Calculated properties

crystal	space group	case	theory	remark	result	lab value
Ge6 Si5 Sn1	No. 8	-	LAK	-	mh* (harmonic average over directions) 0.171 m_e	-
SnGeN2	Ima2	+1% biaxial strain in the (001) plane	PBEsol	-	mh* (harmonic average over directions) 0.565 m_e; strain energy per atom 1.666 meV per atom; avg. in-plane stress (+ = tension) 2.301 GPa	-
Sr3ZrTi2O9	P4/mmm	+2% biaxial strain in the (110) plane	PBEsol	doubtful	mh* (harmonic average over directions) 1.694 m_e	-
ZrTi3O8	P-4m2	-3.6% biaxial strain in the (110) plane	GFN1-xTB (tight binding)	-	mh* (harmonic average over directions) 1.212 m_e; strain energy per atom 17.46 meV per atom; avg. in-plane stress (+ = tension) -7.301 GPa	-
Al1 N2 Y1	No. 156	-	PBE	-	mh* (harmonic average over directions) 1.779 m_e; shear modulus (VRH average) 41.87 GPa; modulus of elasticity (Hill average) 113.6 GPa; elastic stiffness c11 197.6 GPa; elastic stiffness c12 83.25 GPa	-
O1 P2 Si2	No. 36	(001) in-plane biaxial strain of -1%	PBE	-	mh* (harmonic average over directions) 0.774 m_e; strain energy per atom 1.567 meV per atom; avg. in-plane stress (+ = tension) -1.282 GPa	-
Nb1 O4 Sc1	No. 65	sheared by +6.75% between the [001] and [100] axes	PBEsol	-	mh* (harmonic average over directions) 2.238 m_e; strain energy per atom 20.22 meV per atom; τ 8.023 GPa	-
Ga1 Ge1 O7 Sc1 Si1	No. 1	(001) in-plane biaxial strain of -2%	r2SCAN+D3(BJ)-ATM	-	mh* (harmonic average over directions) 1.750 m_e	-
Ga1 O3 Y1	No. 156	-	WC	doubtful	mh* (harmonic average over directions) 1.354 m_e	-
Ga1 Li1 Mo2 O8	No. 2	(010) in-plane biaxial strain of -1.2%	PBEsol	doubtful: two programs disagree under PBEsol	mh* (harmonic average over directions) 5.266 m_e	-
F4 Sn1 Sr1	No. 166	-	PBEsol	-	mh* (harmonic average over directions) 3.161 m_e	-
Se3 W1	No. 130	-	r2SCAN+D3(BJ)	-	mh* (harmonic average over directions) 1.372 m_e; energy relative to the P-421m phase -119.4 meV per atom	-
Si	C2/m	+1.2% uniaxial strain along [100]	PBE	-	mh* (harmonic average over directions) 0.244 m_e; strain energy per atom 1.117 meV per atom; σ (uniaxial, tension positive) 1.415 GPa	unstrained Si (Fd-3m): hole mass = 0.49 m_e (300 K)
Mo1 Se2 Te2 W1	No. 187	-	LDA	-	mh* (harmonic average over directions) 0.612 m_e	-
Mo2 S1 Se3	-	2D form, biaxially strained in plane by -0.75%	GFN1-xTB (tight binding)	doubtful	mh* (harmonic average over directions) 2.337 m_e	-
Ag2 O2 Pb1	No. 15	+3% biaxial (001) strain at constant perpendicular cell length	vdW-DF-cx	doubtful	mh* (harmonic average over directions) 1.120 m_e	-
S1 Zn1	No. 156	-	GLLB-SC	-	mh* (harmonic average over directions) 0.428 m_e	S1 Zn1 (phase not stated): hole mass = 0.58 m_e
O3 Y2	No. 11	(010) in-plane biaxial strain of -0.75%	PBEsol	-	mh* (harmonic average over directions) 1.156 m_e; strain energy per atom 1.727 meV per atom; avg. in-plane stress (+ = tension) -2.621 GPa	-
Sn2CO6	C222	-	PBE	doubtful	mh* (harmonic average over directions) 5.139 m_e	-
Ba2AlTaO6	P4/mmm	-	PBEsol	doubtful	mh* (harmonic average over directions) 1.317 m_e	-
Ge1 O7 Si1 Y2	No. 8	ε_[001] = -1.5%, uniaxial	vdW-DF-cx	doubtful	mh* (harmonic average over directions) 2.748 m_e	-
Hf2ZrTiO8	Pmm2	at 3 GPa	r2SCAN	-	mh* (harmonic average over directions) 1.606 m_e	-
O1 Zn1	No. 166	-	r2SCAN+D3(BJ)	doubtful	mh* (harmonic average over directions) 0.779 m_e	O1 Zn1 (wurtzite, P63mc): hole mass = 0.59 m_e
O6 Sn2 Th1	No. 162	-	r2SCAN	doubtful	mh* (harmonic average over directions) 1.824 m_e	-